According to rev-vdW-DF2, the decomposition of adsorbed SiBrI to adsorbed SiBr and adsorbed I on the silicon-terminated (10-11) face of hexagonal MoSi<sub>2</sub> (remark: the saddle has no imaginary mode on a rigid slab; the barrier may be too low, as DFT didn't follow the whole path) has a Si-I separation at the saddle point for the dissociating bond of 3.99 Å, a Bader charge on the adsorbate in the transition state (net) of -0.39 e and a ΔE<sub>ZPE</sub>‡ for the forward reaction of -0.01 eV.

According to a collision-limit estimate on ωB97M(2)//PBE0-D3(BJ), the gas-phase reaction PH2(NMe2) → PH2 + NMe2 (remark: not checked against measurements) has an upper-limit estimate of log10(k<sub>∞</sub> / s⁻¹) at T = 200 °C of -12.6, an upper-limit estimate of log10(k<sub>∞</sub> / s⁻¹) at T = 300 °C of -7.2 and an upper-limit estimate of log10(k<sub>∞</sub> / s⁻¹) at T = 400 °C of -3.4.

At the ωB97M-V//ωB97X-D3(BJ) level, the gas-phase dissociation IrCp(PF3) → IrCp + PF3 (remark: not checked against measurements; a ground state's spin is unsure) shows a bond dissociation energy at 0 K of 2.75 eV.

At the ωB97X-D3(BJ) level, gaseous Ca(allyl) (name: (allyl)calcium) shows a zero-point energy of 1.864 eV.

According to HSE06 on r²SCAN+rVV10 geometries, Nb in place of Ga at the 180° domain wall on (10-10) in wurtzite GaN (the zigzag inversion boundary IDB*, charge +2, one defect per 99 Å² of wall, wall moving held flat) (remark: not checked against measurements) has a clean-wall barrier for an equal wall area of 3.425 eV.

At the rev-vdW-DF2 level, the reaction 3/4 WSi2(s) + WO2Cl2(g) → SiO2(s) + 7/4 W(s) + 1/2 SiCl4(g) (remark: this method missed its lab check, putting depositions too far uphill) shows a reaction energy from total electronic energies of -3.83 eV, a Gibbs reaction energy at 200 °C, all gases at 1 bar each of -3.12 eV, a Gibbs reaction energy at 300 °C, all gases at 1 bar each of -2.98 eV and a Gibbs reaction energy at 400 °C, all gases at 1 bar each of -2.85 eV.

According to DLPNO-CCSD(T)/CBS//B3LYP-D4 plus ωB97M-V/SMD solvation, aqueous-phase Si–H bond breaking induced by the HF<sub>2</sub>⁻ ion in the Si native-oxide model cluster Si(OSiH<sub>3</sub>)<sub>3</sub>–H (explicit solvation by 3 further H2O, 1 mol dm⁻³ etchant, by an associative mechanism) (remark: this method missed its lab check) has a Gibbs free energy of the reactant complex relative to the separated reactants at 25 °C of 40.8 kJ mol⁻¹, a Gibbs energy of the first transition state relative to the separated reactants (Si-F forms and Si-O forms, 25 °C) of 90.0 kJ/mol, a ΔG(INT1, adduct) at 25 °C relative to separated reactants of 80.9 kJ mol⁻¹, a ΔG of the second intermediate vs. separated reactants (adduct, 25 °C) of 41.2 kJ mol⁻¹, a Gibbs energy of the third transition state relative to the separated reactants (Si-H breaks and H transfer, 25 °C) of 88.1 kJ/mol and a free energy of the product complex with respect to the isolated reactants at 25 °C of -83.8 kJ mol⁻¹.

According to ωB97M-V/C-PCM//B3LYP-D4, the aqueous cleavage of the Ge-O bond of Ge(OH)3-OSiH3 (a cluster model of SiGe's oxide) by H2O2 (keeping its O-O bond) (3 further explicit waters, etchant at 1 mol/L, associative path) (remark: this method missed its lab check) has an activation free energy at 25 °C (largest rise from the reactants or any earlier minimum) of 74.4 kJ mol⁻¹ and a log₁₀(k<sub>TST</sub>/s⁻¹) per bond (25 °C, [etchant] = 1 M) of -0.2.

According to HSE06 on r²SCAN geometries, the threading dislocation of pure edge character (Burgers vector a) in Al1 N1 in P6<sub>3</sub>mc (Burgers vector 1/3⟨11-20⟩, line along [0001], glide plane (1-100), core structure: 4 ring, dipole array with cores 18 Å apart) (remark: the same calculation in r2SCAN missed its lab check; depends a little on where the elastic correction puts the line; microscopy shows another core structure; its two lowest structures tie in other cells; the structures' cores lie at unlike spacings) has an excess core energy per unit length over the most stable r2SCAN core structure of 0.046 eV/Å.

According to r²SCAN+rVV10, the etch step SF6(g) → 3 F (each on 1 Re) + SF3 (near the surface, with no covalent bond to it), where the SF3 is held as a cation (SF6 breaking its S-F bond) on clean Re(0001) surface (simulation cell with a 1.05 nm² cross-section parallel to the surface) has a QTAIM charge of the reacting S atom in the transition state of 3.46 e and a QTAIM charge of the reacting F atom in the transition state of -0.62 e.

According to LDA + Kubo-Greenwood on PBEsol geometries, amorphous V3Si (melt-quenched, atoms at rest) (remark: the same calculation in r2SCAN missed its lab check on glasses; a learned potential made the glass) has a ρ(T → 0) of 152 micro-ohm cm.

At the harmonic transition-state theory on rev-vdW-DF2 level, the elementary step PH* → H* + P* on the Ru/Si-terminated (110) surface of RuSi in the CsCl structure (remark: this method missed its lab check on barriers) shows a log10 k<sub>f</sub>(200 °C) in s⁻¹ of 13.0, a log10 k<sub>f</sub>(300 °C) in s⁻¹ of 13.1, a log10 k<sub>f</sub>(400 °C) in s⁻¹ of 13.1 and a log10 of the backward rate constant in site⁻¹ s⁻¹ at 300 °C and unit coverages of 11.5.

According to RPBE, Si on Al's site in Ru2Al3 in I4/mmm (the 2a Al site) (remark: not checked against measurements) has a defect formation energy relative to the lowest-energy Si site at the Ru-rich limit where a native defect becomes spontaneous of 0.35 eV, a defect formation energy relative to the lowest-energy Si site at the Al-rich limit where a native defect becomes spontaneous of 0.35 eV and a formation energy relative to the most stable Si site, at the midpoint of the chemical potential range of 0.35 eV.

At the r²SCAN+rVV10 level, the P21/c phase of ZrO<sub>2</sub> (in-plane lattice fixed to the polar phase's (011) plane at -3% biaxial strain, most stable orientation of this phase) shows a Z*(Zr), mean of 5.32 e and a Z*(O), mean of -2.66 e.

According to CCSD(T)//ωB97X-D3(BJ), the gas-phase dissociative ionization e⁻ + CoI(CO)2 → CoI(CO) + CO⁺ + 2 e⁻ (remark: not checked against measurements) has a 0 K thermochemical limit for the reaction of 15.03 eV.

At the r²SCAN+rVV10 level, tricarbonyl(trimethylenemethane)ruthenium adsorbed on a full inhibitor layer of benzaldehyde (bound by benzaldehyde → C7H5O* + ½ H2; 2.5 per nm²), less one molecule per cell, on clean Ru(0001) surface (cell footprint 1.57 nm²) (remark: not checked against measurements; it binds more strongly between the inhibitors) shows a molecular adsorption energy (negative if bound) of -0.81 eV.